Calculated properties

| Crystal | Space group | Case | Functional | Mean NN distance [Å] | Shortest S–neighbor distance in the first coordination shell [Å] | Distance from S to its farthest first-shell neighbor [Å] |
|---|---|---|---|---|---|---|
| trigonal VSn₂S₆ | P3̄m1, trigonal | -3% [112̄0] uniaxial strain, lateral dimensions fixed | PBE+D3(BJ) | 2.485 | 2.400 | 2.552 |